β-trisilicon tetranitride, germanium at the nitrogen position, 3-fold Si-coordinated N site, mean distance 1.74 Å, total magnetic moment 1 μB for q = -2 and 0 μB for q = -3 by HSE06 (remark: it has rearranged away from the named sites; one charge is never the lowest (negative U); such values missed their lab check) → relaxation energy in charge state -2, from the equilibrium geometry of charge state -3 1.68 eV, Huang–Rhys factor in charge state -2, starting from the geometry of charge state -3 31, effective harmonic phonon energy of the q = -2 potential energy curve in the -2/-3 configuration coordinate diagram 49 meV, relaxation energy in charge state -3, from the equilibrium geometry of charge state -2 1.48 eV, Huang–Rhys factor in charge state -3, starting from the geometry of charge state -2 23, effective harmonic phonon energy of the q = -3 potential energy curve in the -2/-3 configuration coordinate diagram 60 meV
monoclinic hafnium(IV) oxide (P21/c), defect pair of niobium at the hafnium position and a vacant oxygen site, oxygen site having 4 hafnium neighbours, mean distance 2.20 Å, excess of spin-up over spin-down worth 1 μB at charge -2 and 2 μB at charge -3, charge -3 relaxed to a metastable form by DD-r2SCAN (remark: such values missed their lab check) → relaxation energy in charge state -2, from the equilibrium geometry of charge state -3 0.84 eV, Huang–Rhys factor in charge state -2, starting from the geometry of charge state -3 24, effective harmonic phonon energy of the q = -2 potential energy curve in the -2/-3 configuration coordinate diagram 27 meV, effective harmonic phonon energy of the q = -3 potential energy curve in the -2/-3 configuration coordinate diagram 27 meV
indium gallium zinc oxide (P2/m), defect pair of aluminum at the zinc position and a vacant oxygen site, cation-ordered structure, O site coordinated by 2 Ga + 2 Zn, average distance 2.03 Å, total magnetic moment 1 μB for q = +2 and 0 μB for q = +1, metastable configuration for q = +2 by r2SCAN (remark: one charge is never the lowest (negative U); the pair isn't bound at some charges; such values missed their lab check) → relaxation energy in charge state +2, from the equilibrium geometry of charge state +1 1.10 eV, Huang–Rhys factor in charge state +2, starting from the geometry of charge state +1 53, effective harmonic phonon energy of the q = +2 potential energy curve in the +2/+1 configuration coordinate diagram 17 meV, relaxation energy in charge state +1, from the equilibrium geometry of charge state +2 1.04 eV, Huang–Rhys factor in charge state +1, starting from the geometry of charge state +2 44, effective harmonic phonon energy of the q = +1 potential energy curve in the +2/+1 configuration coordinate diagram 19 meV
HfZrO4 (Pc), Y on Hf's site, net spin 2 μB at charge +1 and 1 μB at charge 0, in a metastable form at charge 0 by HSE06 (remark: the same atoms are lower as another defect; from an extrapolated curve; such values missed their lab check) → relaxation energy in charge state +1, from the equilibrium geometry of charge state 0 1.00 eV, Huang–Rhys factor in charge state +1, starting from the geometry of charge state 0 30
diamond cubic elemental silicon, defect pair of substitutional arsenic and a carbon interstitial, μ_tot(q = 0) = 1 μB, μ_tot(q = -1) = 0 μB by HSE06 (remark: it has rearranged away from the named sites; such values missed their lab check) → relaxation energy in charge state 0, from the equilibrium geometry of charge state -1 0.10 eV, Huang–Rhys factor in charge state 0, starting from the geometry of charge state -1 3.0, effective harmonic phonon energy of the q = 0 potential energy curve in the 0/-1 configuration coordinate diagram 31 meV, relaxation energy in charge state -1, from the equilibrium geometry of charge state 0 0.10 eV, Huang–Rhys factor in charge state -1, starting from the geometry of charge state 0 2.9, effective harmonic phonon energy of the q = -1 potential energy curve in the 0/-1 configuration coordinate diagram 33 meV
hexagonal gallium mononitride, defect pair of manganese at the gallium position and a vacant gallium site, μ_tot(q = -1) = 2 μB, μ_tot(q = -2) = 3 μB by r2SCAN (remark: the spin is unsure; may be a broken-symmetry spin state; such values missed their lab check) → relaxation energy in charge state -1, from the equilibrium geometry of charge state -2 0.42 eV, Huang–Rhys factor in charge state -1, starting from the geometry of charge state -2 6.8, effective harmonic phonon energy of the q = -1 potential energy curve in the -1/-2 configuration coordinate diagram 52 meV, relaxation energy in charge state -2, from the equilibrium geometry of charge state -1 0.65 eV, Huang–Rhys factor in charge state -2, starting from the geometry of charge state -1 11, effective harmonic phonon energy of the q = -2 potential energy curve in the -1/-2 configuration coordinate diagram 52 meV
4H-carborundum, defect pair of oxygen at the carbon position and a vacant silicon site, hk configuration, C(h) and Si(k) sites, total magnetic moment 2 μ_B for q = 0 and 1 μ_B for q = -1 by HISS (remark: such values missed their lab check) → relaxation energy in charge state 0, from the equilibrium geometry of charge state -1 0.40 eV, Huang–Rhys factor in charge state 0, starting from the geometry of charge state -1 5.4, effective harmonic phonon energy of the q = 0 potential energy curve in the 0/-1 configuration coordinate diagram 67 meV, relaxation energy in charge state -1, from the equilibrium geometry of charge state 0 0.42 eV, Huang–Rhys factor in charge state -1, starting from the geometry of charge state 0 5.5, effective harmonic phonon energy of the q = -1 potential energy curve in the 0/-1 configuration coordinate diagram 70 meV
low quartz (silicon(IV) oxide), platinum interstitial, μ_tot(q = +1) = 1 μB, μ_tot(q = 0) = 0 μB by HSE06 (remark: such values missed their lab check) → relaxation energy in charge state +1, from the equilibrium geometry of charge state 0 1.75 eV, Huang–Rhys factor in charge state +1, starting from the geometry of charge state 0 89, effective harmonic phonon energy of the q = +1 potential energy curve in the +1/0 configuration coordinate diagram 16 meV, relaxation energy in charge state 0, from the equilibrium geometry of charge state +1 1.54 eV, Huang–Rhys factor in charge state 0, starting from the geometry of charge state +1 71, effective harmonic phonon energy of the q = 0 potential energy curve in the +1/0 configuration coordinate diagram 18 meV
carbon (Fd-3m), substitutional nickel, μ_tot(q = -1) = 3 μB, μ_tot(q = -2) = 2 μB by r2SCAN (remark: such values missed their lab check) → relaxation energy in charge state -1, from the equilibrium geometry of charge state -2 0.20 eV, Huang–Rhys factor in charge state -1, starting from the geometry of charge state -2 4.6, effective harmonic phonon energy of the q = -1 potential energy curve in the -1/-2 configuration coordinate diagram 44 meV, relaxation energy in charge state -2, from the equilibrium geometry of charge state -1 0.17 eV, Huang–Rhys factor in charge state -2, starting from the geometry of charge state -1 4.0, effective harmonic phonon energy of the q = -2 potential energy curve in the -1/-2 configuration coordinate diagram 42 meV
β-gallium sesquioxide, carbon interstitial, μ_tot(q = -1) = 1 μB, μ_tot(q = -2) = 0 μB by HISS (remark: such values missed their lab check) → relaxation energy in charge state -1, from the equilibrium geometry of charge state -2 1.31 eV, Huang–Rhys factor in charge state -1, starting from the geometry of charge state -2 28, effective harmonic phonon energy of the q = -1 potential energy curve in the -1/-2 configuration coordinate diagram 42 meV, relaxation energy in charge state -2, from the equilibrium geometry of charge state -1 1.43 eV, Huang–Rhys factor in charge state -2, starting from the geometry of charge state -1 27, effective harmonic phonon energy of the q = -2 potential energy curve in the -1/-2 configuration coordinate diagram 48 meV
zincblende SiGe, defect pair of gallium at the silicon position and a vacant silicon site, chemically ordered alloy, total spin moment of 0 μ_B in the -1 charge state and 1 μ_B in the -2 charge state by DD-r2SCAN (remark: the same atoms are lower as another defect; the spin is unsure; the pair isn't bound at some charges; such values missed their lab check) → relaxation energy in charge state -1, from the equilibrium geometry of charge state -2 0.09 eV, Huang–Rhys factor in charge state -1, starting from the geometry of charge state -2 6.6, effective harmonic phonon energy of the q = -1 potential energy curve in the -1/-2 configuration coordinate diagram 13 meV, relaxation energy in charge state -2, from the equilibrium geometry of charge state -1 0.10 eV, Huang–Rhys factor in charge state -2, starting from the geometry of charge state -1 7.4, effective harmonic phonon energy of the q = -2 potential energy curve in the -1/-2 configuration coordinate diagram 14 meV
monoclinic zirconium(IV) oxide (P21/c), ruthenium at the zirconium position, μ_tot(q = -2) = 0 μB, μ_tot(q = -3) = 1 μB by DD-r2SCAN (remark: a lower electronic state was found; one charge is never the lowest (negative U); from an extrapolated curve; such values missed their lab check) → relaxation energy in charge state -3, from the equilibrium geometry of charge state -2 2.14 eV